Computed values

| Formula | Space group | System | Method | Remark | Result |
|---|---|---|---|---|---|
| reaction of the F⁻ anion with Y(OH)F(H2O)–OY(OH)2(H2O) (model compound for Y2O3) that cleaves the Y–O linkage in water | - | 3 further explicit waters, etchant at 1 mol/L, a path on which the metal first binds the new group | r2SCAN-D4/SMD//B3LYP-D4 | this method missed its lab check; includes the metal's uptake of water; the metal may hold too few waters; forms with a further bridge, which can be much lower, were left out | ΔGRC relative to isolated reactants (T = 25 °C) -39.3 kJ/mol; first transition-state free energy referenced to the reactants at infinite separation (yttrium–fluorine bond formation, 25 °C) -28.5 kJ/mol; relative free energy of the pre-cleavage intermediate carrying a new non-aqua ligand on the metal (25 °C, sum of isolated reactants set to zero) -81.9 kJ/mol; free energy of the second transition state (Y–O bond breaking) relative to the isolated reactants at 25 °C -44.5 kJ/mol; product-complex free energy at 25 °C, referenced to the free reactants -47.6 kJ/mol |
| anatase-type TiO2 containing 1 oxygen vacancy and 1 Ti-site Zn for every 16 formula units | - | lowest arrangement found, stress-free, space group Pm, the ideal anatase cell's axes a ≤ b | r2SCAN+rVV10 | not checked against measurements; the cell is polar, so this may be a frozen ferroelectric's response; includes local shifts around the defects | P_ionic from formal oxidation states 2.3 μC cm⁻² |
| F on the O sublattice at the 180° domain boundary on (010) in polar orthorhombic HfO2 (Pca2_1, No. 29) | - | with the tetragonal pattern kept and the polar layers in register, charge +1, defect at (0.25, 0.25, 0.25) of the non-polar parent's cell, 4-fold O site, one defect per 53 Å² of wall, wall moving with oxygen staying in its cation tetrahedron | r2SCAN+rVV10 | not checked against measurements | DW migration barrier, defect-free, same wall area 0.264 eV |
| S–Ta pair (neutral atoms, isolated) | - | lowest electronic state found | scalar-relativistic r2SCAN | - | highest occupied molecular orbital (HOMO) energy at r = 0.25 Å -5.42 eV; highest occupied molecular orbital (HOMO) energy at r = 0.3 Å -3.68 eV; highest occupied molecular orbital (HOMO) energy at r = 0.35 Å -2.91 eV; highest occupied molecular orbital (HOMO) energy at r = 0.4 Å -3.17 eV; highest occupied molecular orbital (HOMO) energy at r = 0.45 Å -4.09 eV; highest occupied molecular orbital (HOMO) energy at r = 0.5 Å -3.86 eV |
| ligand redistribution TaI5(g) + BH3(g) → TaHI4(g) + BH2I(g) | - | - | CCSD(T)//ωB97X-D3(BJ) | not checked against measurements | enthalpy change of the reaction at 298 K 26.2 kJ/mol |
| wurtzite GaN with Zn on 12.5% of the cation sites and Si on 12.5% of the cation sites | - | stress-free, one quasi-random Ga36Zn6Si6N48 cell | r2SCAN+rVV10 | - | Ga effective coordination number 3.9; average bond length lav of Ga 1.937 Å; Si effective coordination number 3.9; average bond length lav of Si 1.776 Å; Zn effective coordination number 3.9; average bond length lav of Zn 2.007 Å |
| Si2H6 adsorbed on bare α-Al2O3(0001) | - | coverage 0.73 per nm², intact | r2SCAN+rVV10 | at best metastable, as a reacted form is lower in r2SCAN+rVV10; some Bader basins are ill defined | adsorbate net charge from Bader analysis -0.01 e |
| initially bare Pt(111), after adsorbing 30.0 O per nm² | - | removal of one surface atom as PtO2(g), 0.80 nm² cell | RPBE//r2SCAN+rVV10 | not checked against measurements; a rebuilt layer, which a real surface needn't reach; an upper bound; its electronic state is in doubt; r2SCAN+rVV10's magnetism here may be an artefact | lowest removal energy found among the sites, with any ligands supplied by the surface 4.60 eV |
| interstitial molecular H2 in amorphous In-Ga-Zn-O with In:Ga:Zn of 1:2:1 | - | Fermi level at the conduction band minimum, against H2 gas | r²SCAN | a learned potential made the glass; not checked against measurements | standard deviation σ of the defect formation energy over sites neighbouring voids for intact H2 in the 0 charge state 0.10 eV |
| amorphous oxide with a metal composition of In:Ga:Zn = 5:1:6 | - | In atom (bonded to 5 O at 2.03 to 2.24 Å), defect-free, quenched sample 4 | HSE06 on r2SCAN geometries | such values missed their lab check, which had only other elements; a learned potential made the glass | ¹¹⁵In NQCC (C_Q) 205 MHz |
| a-InGaZnO4 model prepared by cooling at 270 K/ps | - | O atom (bonded to 1 In, 2 Ga and 1 Zn; 3.82 Å from the defect) at interstitial H (charge -1; as H on metal; nearest metals Zn at 1.7 Å, In at 1.8 Å, Ga at 2.5 Å, Zn at 3.3 Å and Zn at 3.3 Å) | r²SCAN | such values missed their lab check; a learned potential made the glass; usually not the lowest form at this charge | NQCC C_Q for ¹⁷O 2.18 MHz; η (EFG) 0.83 |
| (2×1) Si(001) with H termination everywhere else | - | band of the scissor of BH2 bonded to two Si (one mode per cell) at the reacting site after the step B2H6(g) → BH3* + BH3(g) (at the two atoms of one dimer (bare Si and bare Si)), 2.4 nm² cell | r2SCAN+rVV10 | the product may have lower forms | harmonic frequency 1059 cm^-1; harmonic frequency ω of the deuterated analog (D for H) 791 cm^-1 |
| Si-terminated bare CoSi2(111) surface (outermost trilayer Si-Co-Si) | - | surface Si atom (bonded to 3 Co and 2 Si, and to N of the adsorbate; level with the adsorbate-free surface's top heavy atom; one of 2 alike) beside intact adsorbed SiH2(NMe2)2, coverage 0.91 per nm² | r2SCAN+rVV10 | partly dissociated, with a bond stretched by over 18% | shortest Si–Co bond length 2.27 Å; longest Si-Co bond distance 2.30 Å; minimum Si–Si bond length 2.56 Å; maximum bond distance r_max(Si–Si) 2.59 Å; silicon–nitrogen bond distance to the adsorbate 1.86 Å |
| clean Mo(110) surface | - | reaction Hf(NMe2)4 → Hf(NMe2)3* + NMe2* (Hf(NMe2)4 = tetrakis(dimethylamido)hafnium) at a full inhibitor layer of butylphosphonic acid (bound by BuPO3H2 → PC4H10O3* + ½ H2; 5.9 per nm²), less one molecule per cell,, 1.54 nm² cell, gas at 10 Pa | transition-state theory on rev-vdW-DF2//r2SCAN+rVV10 | not checked against measurements; a structure isn't fully relaxed; a surface atom is drawn up, over an unknown barrier; from a constrained structure, not a true saddle; the final products' energy is unknown; the inhibitors move aside, over an unknown barrier; the reference layer relaxed to a lower form; with estimated vibrations | log₁₀ of the net reaction rate per surface site (s⁻¹) at 150 °C, side reactions ignored -115.5; log₁₀ of the net reaction rate per surface site (s⁻¹) at 250 °C, side reactions ignored -94.6; log₁₀ of the net reaction rate per surface site (s⁻¹) at 350 °C, side reactions ignored -80.4 |
| an isolated pair of neutral Si and Pb atoms | - | lowest electronic state found, the interaction energy over the bare nuclei's repulsion | scalar-relativistic r2SCAN | not checked against measurements | screening function of the repulsive pair potential at 0.25 Å 0.161; screening function of the repulsive pair potential at 0.3 Å 0.125; screening function of the repulsive pair potential at 0.35 Å 0.0983; screening function of the repulsive pair potential at 0.4 Å 0.0785; screening function of the repulsive pair potential at 0.45 Å 0.0631; screening function of the repulsive pair potential at 0.5 Å 0.0511 |
| alpha-SnO | - | interstitial Au atom (Au_{i}) | HSE | - | shortest Au–Sn separation, defect charge +1 2.54 Å |
| amorphous WO3 with 4.1 OH per nm² (a model of tungsten's native oxide) | - | reaction Ru(tmm)(CO)3 → Ru(tmm)(CO)2* + CO (Ru(tmm)(CO)3 = tricarbonyl(trimethylenemethane)ruthenium) at a full inhibitor layer of trimethoxy(propyl)silane (bound by Si(nPr)(OMe)3 + H* → SiC5H13O2* + CH4O; 2.0 per nm²), less one molecule per cell,, 1.46 nm² cell | optB88-vdW//r2SCAN+rVV10 | not checked against measurements; from a constrained structure, not a true saddle; one patch of a glass that a learned potential made | ETS relative to the separated reactants 1.10 eV; transition-state energy relative to the adsorbed state 2.16 eV; ETS(inhibited) − ETS(uninhibited), each at its best site 0.36 eV |
| reaction Sc(cyclo[CCHCHCHCH])(Me-amd)(Cp)* → Sc(Me-amd)(Cp)* + cyclo[CCHCHCHCH]* on Al/Sc-terminated Al3Sc(111) | - | Me-amd: N,N'-dimethylacetamidinate | r2SCAN+rVV10//rev-vdW-DF2 | the same calculation in rev-vdW-DF2 missed its lab check | transition-state energy relative to the adsorbed reactant 0.52 eV |
| Pd–Cd pair (neutral atoms, isolated) | - | lowest electronic state found, relative to the separate atoms | scalar-relativistic PBE0 | not checked against measurements | interatomic potential at 1.4 Å 44.29 eV; interatomic potential at 1.5 Å 28.40 eV; interatomic potential at 1.6 Å 17.85 eV; interatomic potential at 1.8 Å 6.393 eV; interatomic potential at 2 Å 1.609 eV; interatomic potential at 2.2 Å -0.251 eV |
| reaction SiCl(SH)(g) → SiCl(g) + SH(g) | - | - | ωB97M-V//ωB97X-D3(BJ) | not checked against measurements | bond dissociation energy (BDE) at 0 K 3.71 eV |
| gas-phase reaction MoCl5 + cyclo[NHSiH2NHSiH2] → Mo(cyclo[NSiH2NHSiH2])Cl4 + HCl | - | second reactant: a molecular model of a silazane ring of two Si; surface modeled: silicon nitride | ωB97M-V//ωB97X-D3(BJ) | - | Eckart tunneling correction factor for the highest transition state at 100 °C 1; Eckart tunneling correction factor for the highest transition state at 200 °C 1; Eckart tunneling correction factor for the highest transition state at 300 °C 1; Eckart tunneling correction factor for the highest transition state at 400 °C 1 |
| polar orthorhombic Hf0.5Zr0.5O2 whose cation sites are 3.12% Al and 3.12% Sc, with 1.56% of the O sites vacant to compensate | - | stress-free, one quasi-random Hf15Zr15AlScO63 cell, single domain, axis 1 the long one and 3 along the polarization as counted from fluorite | HSE | not checked against measurements | piezoelectric modulus d33 -1.7 pm/V; piezoelectric modulus d31 -5.6 pm/V; piezoelectric modulus d32 -1.7 pm/V; piezoelectric modulus d15 -4.7 pm/V; piezoelectric modulus d24 7.0 pm/V; d33,f (clamped film, along c) -3.49 pm/V |
| reaction Hhfac* → hfac* + H* on Rh(211) | - | Hhfac: hexafluoroacetylacetone (enol), hfac: hexafluoroacetylacetonate | harmonic transition-state theory on RPBE//rev-vdW-DF2 | - | log10 kf(200 °C) in s⁻¹ 4.3; log10 kf(300 °C) in s⁻¹ 5.8; log10 kf(400 °C) in s⁻¹ 7.0; log10 of the backward rate constant in site⁻¹ s⁻¹ at 300 °C and unit coverages 6.5; log10 of the reactive sticking probability at 300 °C -9.8 |
| gas-phase reaction Al(Me-amd)(C2H5)2 → Al(Me-amd)(C2H5) + C2H5 | - | Me-amd: N,N'-dimethylacetamidinate | a collision-limit estimate on ωB97M-V//PBE0-D3(BJ) with Lindemann falloff | not checked against measurements | log10 of the upper-bound first-order rate constant (s⁻¹) at 300 °C under 100 Pa of N2 -11.3 |
| an adlayer of atomic Cl on Ru(0001) | - | 1.02 nm² cell | rev-vdW-DF2 | - | surface work function at 1.0 adsorbates/nm² 5.22 eV; adsorbate Bader charge, averaged over the adlayer, at 1.0 adsorbates/nm² -0.44 e; surface work function at 2.9 adsorbates/nm² 5.09 eV; adsorbate Bader charge, averaged over the adlayer, at 2.9 adsorbates/nm² -0.44 e; surface work function at 3.9 adsorbates/nm² 5.07 eV; adsorbate Bader charge, averaged over the adlayer, at 3.9 adsorbates/nm² -0.44 e |
| wurtzite-structure GaN with 8.33% of its cation sites occupied by Sc | - | (0001) film at 0% biaxial strain, one quasi-random Ga44Sc4N48 cell, uniform polarization reversal through the layered hexagonal structure | r2SCAN+rVV10 | - | ½ΔP on switching, c-axis component 130.4 μC cm⁻²; average displacement of the anions with respect to the cations 1.262 Å; effective anion charge averaged over the switching path -2.98 e |
| Ru_Al defect 4.1 Å beneath the Al/Co-terminated (110) surface of CoAl | - | - | BEEF-vdW on rescaled rev-vdW-DF2 geometries | the same calculation in rev-vdW-DF2 missed its lab check on pure metals; magnetic, but relaxed without spin | Ru-for-Al substitution energy vs. solid ruthenium and aluminum 2.63 eV |
| clean RuAl(110) slab | - | N atom (bonded to 2 C and Ti, and to Ru of the surface; one of 2 alike) of intact adsorbed Ti(NMe2)4, coverage 1.00 per nm² | RPBE ΔSCF on r2SCAN+rVV10 geometries | its lab check passed, but had no case like this | N 1s core-electron binding energy (CEBE) from EF on a scale anchored to one measured line 398.54 eV |
| Cs5Cd2Tl11 | Amm2 | r2SCAN structure, axes a < c < b | HSE06 + Boltzmann transport with a constant mean free path | the same calculation in r2SCAN missed its lab check; so anisotropic that a polycrystal's value can lie far from the mean | 1/(e·abs(mean RH)) at 295 K 0.0687 ×10²² cm⁻³; Hall mobility μH at 295 K per nanometer of mean free path 14.5 cm²/(V s) |
| a parallel bilayer of MoSe2 on WSe2 in AbA AbA stacking | - | sites lettered from the bottom, anions in capitals, strained to a common lattice | HSE06-D3(BJ) on r2SCAN+rVV10 geometries | not checked against measurements; sensitive to the layer spacing, which this method didn't relax | E − E(AbA BcB) 139.33 meV per unit cell |
| vacant O site in amorphous In–Ga–Zn oxide (In:Ga:Zn = 4:1:1) | - | 174-atom sample no. 7 | HSE | a learned potential made the glass; not checked against measurements; the RPA puts such levels lower in energy; corrected for the glass's own relaxation | +2/0 transition level depth below the conduction band edge, from the global-minimum site of each charge state -0.41 eV |
| YNi2B2 | C2/c | r2SCAN structure, axes b < c < a | r²SCAN | - | vF (Fermi-surface average) 3.81 ×10⁵ m/s |